compound	symmetry	case	theory	electron affinity [eV]
Sb4SeTe5	P2/m	sheet, 2 layers	HSEsol	4.47